Computed values

Q: What does MN12-SX give for GaBiSe (P21/m) (on the lattice of AlBiSe)?
A: The computed min. direct gap is 1.032 eV.

Task: estimate the DFT-HSE06 result for AgLaO2 (P63/mmc, #194).
Answer: computed min. direct gap 3.240 eV

Q: What does DFT (LDA) give for HNSr (I4mm, #107)?
A: The computed min. direct gap is 1.899 eV.

Q: What does GW (G0W0@PBE) give for C3Si2Ti (P3m1, #156) (at 10 GPa)?
A: The computed min. direct gap is 1.847 eV.

Q: What does TASK give for As3Cu2PY2Zn2 (Cm, #8)?
A: The computed min. direct gap is 0.470 eV.

Q: What does DFT-HSE06 give for BrFOSn2 (Cmme, #67) ([010], [001] shear strain component = +1.8%)?
A: The computed min. direct gap is 2.670 eV.

Q: What does DFT-HSE06 give for CaZn3O4 (Amm2)?
A: The computed min. direct gap is 2.841 eV.

Q: What does B1WC give for RbClF (I4/mmm)?
A: The computed min. direct gap is 4.748 eV.

Q: What does DD-RSH-CAM give for BrCl3Cs2I2Sn (Fmm2, #42) (+2% biaxial strain parallel to (100))?
A: The computed min. direct gap is 3.446 eV.

Task: estimate the DFT-HSE06 result for BrO4Y3 (P4/mmm, #123).
Answer: computed min. direct gap 3.345 eV

Task: estimate the RS-DDH result for Be2SSe (I-42d, #122).
Answer: computed min. direct gap 3.941 eV

Q: What does rVV10 give for VF5 (P4/n)?
A: The computed min. direct gap is 3.214 eV.

Experiment gives unstrained ZnTe (zinc blende, F-43m) a band gap of 2.25 eV.
Q: What does SG4 give for ZnTe (F-43m) (+2.4% uniaxial strain along [110], other dimensions held)?
A: The computed min. direct gap is 1.125 eV.

Task: estimate the DFT-HSE06 result for LuN2OTa (Ima2, #46).
Answer: computed min. direct gap 2.402 eV

Task: estimate the HSEsol result for SrZrSi2O7 (C2) (-1% biaxial strain in the (001) plane).
Answer: computed min. direct gap 6.635 eV

Q: What does B1WC give for Al2GaN4Sc (Cmmm, #65) (under uniaxial strain of -1.5% in the [100] direction)?
A: The computed min. direct gap is 3.541 eV.

Task: estimate the HLE17 result for F2SeSr2 (I4/mmm, #139) (in the unit cell of Ba2SeF2).
Answer: computed min. direct gap 3.025 eV

Task: estimate the DFT-PBEsol result for GeSi3 (Pmmn, #59).
Answer: computed min. direct gap 0.580 eV

Task: estimate the DFT-PBEsol result for GeSn4Te5 (I4, #79).
Answer: computed min. direct gap 0.317 eV

Task: estimate the DFT-HSE06 result for RbIn4I5 (I4/m) (+0.75% biaxial strain in the (001) plane).
Answer: computed min. direct gap 2.454 eV, strain energy per atom 0.497 meV/atom and average in-plane normal stress (+ tensile, − compressive) 0.230 GPa

Task: estimate the rVV10 result for AlAsGaIn2P3 (Cm, #8) (+1% biaxial strain parallel to (010)).
Answer: computed min. direct gap 0.667 eV

Task: estimate the DFT-HSE06 result for Ga3PAs2 (Pmm2).
Answer: computed min. direct gap 1.768 eV

Q: What does HSE06+D3(BJ) give for MoS3Se5W3 (P3m1, #156) (-2% biaxial strain parallel to (0001))?
A: The computed min. direct gap is 1.678 eV.

Q: What does r2SCAN50 give for MgS3Zn2 (R3m, #160) (in the unit cell of CdZn2S3)?
A: The computed min. direct gap is 6.223 eV.

Task: estimate the DFT-HSE06 result for AlRhF6 (R-3) (+1.5% uniaxial strain along [1-100]).
Answer: computed min. direct gap 4.342 eV

Q: What does MS2 give for Cs2CaI4 (I4/mmm) (+1.6% biaxial strain in the (001) plane, other dimensions held)?
A: The computed min. direct gap is 4.375 eV.

Task: estimate the DFT-HSE06 result for Mg2STe (R3m, #160).
Answer: computed min. direct gap 2.329 eV

Q: What does optB88-vdW give for AsK2Li (R3m, #160) (remark: doubtful: it relaxed to a cell whose proportions differ from the given one's by over 8%)?
A: The computed min. direct gap is 0.558 eV.

Q: What does DFT-HSE06 give for Cd2CuGaSe4 (I-4, #82)?
A: The computed min. direct gap is 1.230 eV.

Task: estimate the DFT-HSE06 result for 2H-CuO2Y (P63/mmc, #194) ([11-20], [1-100] shear strain component = +1.2%).
Answer: computed min. direct gap 4.088 eV

Task: estimate the HSEsol result for CaZrN2 (R-3m) (+0.5% biaxial strain in the (0001) plane).
Answer: computed min. direct gap 2.095 eV

Task: estimate the DFT-r2SCAN result for MgHg2S3 (Cc).
Answer: computed min. direct gap 1.032 eV